{"compound": "Zr3SnO4F6", "space_group": "Fm-3m, No. 225", "method": "DFT (r2SCAN)", "remark": "has imaginary modes", "wavenumber of the most imaginary phonon mode [1/cm]": -87, "upper limit of the phonon spectrum [1/cm]": 669}
{"compound": "AgFe(SO4)2", "space_group": "C2/m, No. 12", "method": "r2SCAN+U", "remark": "has imaginary modes", "wavenumber of the most imaginary phonon mode [1/cm]": -14, "upper limit of the phonon spectrum [1/cm]": 1265}
{"compound": "BaTe3S6", "space_group": "Cmc21, No. 36", "method": "r2SCAN+rVV10", "remark": "has imaginary modes", "wavenumber of the most imaginary phonon mode [1/cm]": -27, "upper limit of the phonon spectrum [1/cm]": 363, "zone-center wavenumber νLO of the highest longitudinal mode [1/cm]": 363}
{"compound": "KMoO(PO4)Cl", "space_group": "P4/nmm, No. 129", "method": "r2SCAN+U", "remark": "has imaginary modes", "wavenumber of the most imaginary phonon mode [1/cm]": -29, "upper limit of the phonon spectrum [1/cm]": 1175, "zone-center wavenumber νLO of the highest longitudinal mode [1/cm]": 1175}
{"compound": "Ba8Sb4H2O", "space_group": "I4/mmm, No. 139", "method": "r2SCAN+rVV10", "remark": "has imaginary modes", "wavenumber of the most imaginary phonon mode [1/cm]": -93, "upper limit of the phonon spectrum [1/cm]": 896, "zone-center wavenumber νLO of the highest longitudinal mode [1/cm]": 896}
{"compound": "NaBe2(BO3)F2", "space_group": "C2", "method": "DFT (r2SCAN)", "remark": "has imaginary modes", "wavenumber of the most imaginary phonon mode [1/cm]": -41, "upper limit of the phonon spectrum [1/cm]": 1435, "zone-center wavenumber νLO of the highest longitudinal mode [1/cm]": 1426}
{"compound": "Ba2TiSeS3", "space_group": "Immm, No. 71", "method": "r2SCAN+rVV10", "remark": "has imaginary modes", "wavenumber of the most imaginary phonon mode [1/cm]": -110}
{"compound": "lanthanum copper palladium oxide La2CuPdO6", "space_group": "R-3, No. 148", "method": "DFT (r2SCAN)", "remark": "has imaginary modes", "wavenumber of the most imaginary phonon mode [1/cm]": -23}
{"compound": "jarlite-type Na2Sr7Al6F34", "method": "DFT (r2SCAN)", "remark": "has imaginary modes", "wavenumber of the most imaginary phonon mode [1/cm]": -24, "upper limit of the phonon spectrum [1/cm]": 715, "zone-center wavenumber νLO of the highest longitudinal mode [1/cm]": 715}
{"compound": "titanium ditelluride (TiTe2)", "space_group": "R-3m, No. 166", "method": "r2SCAN+rVV10", "remark": "has imaginary modes", "wavenumber of the most imaginary phonon mode [1/cm]": -15, "upper limit of the phonon spectrum [1/cm]": 275}
{"compound": "SrV(PO4)2", "space_group": "C2/m, No. 12", "method": "r2SCAN+U", "remark": "has imaginary modes", "wavenumber of the most imaginary phonon mode [1/cm]": -55, "upper limit of the phonon spectrum [1/cm]": 1187}
{"compound": "cesium copper hafnium fluoride Cs2Cu3HfF12", "space_group": "R-3m, No. 166", "method": "DFT (r2SCAN)", "remark": "has imaginary modes", "wavenumber of the most imaginary phonon mode [1/cm]": -27, "upper limit of the phonon spectrum [1/cm]": 600, "zone-center wavenumber νLO of the highest longitudinal mode [1/cm]": 596}
{"compound": "Ca3PN", "space_group": "Pm-3m, No. 221", "method": "DFT (r2SCAN)", "remark": "has imaginary modes", "wavenumber of the most imaginary phonon mode [1/cm]": -77, "upper limit of the phonon spectrum [1/cm]": 528, "zone-center wavenumber νLO of the highest longitudinal mode [1/cm]": 498}
{"compound": "iron molybdenum oxide Fe2Mo3O8", "space_group": "Cmc21, No. 36", "method": "r2SCAN+U", "remark": "has imaginary modes", "wavenumber of the most imaginary phonon mode [1/cm]": -55, "upper limit of the phonon spectrum [1/cm]": 824}
{"compound": "potassium tin iodide KSn2I5", "space_group": "I4/mcm, No. 140", "method": "r2SCAN+rVV10", "remark": "has imaginary modes", "wavenumber of the most imaginary phonon mode [1/cm]": -34, "upper limit of the phonon spectrum [1/cm]": 151, "zone-center wavenumber νLO of the highest longitudinal mode [1/cm]": 150}
{"compound": "K3NpO2F5", "space_group": "I41/amd", "method": "DFT (r2SCAN)", "remark": "has imaginary modes", "wavenumber of the most imaginary phonon mode [1/cm]": -47, "upper limit of the phonon spectrum [1/cm]": 899, "zone-center wavenumber νLO of the highest longitudinal mode [1/cm]": 890}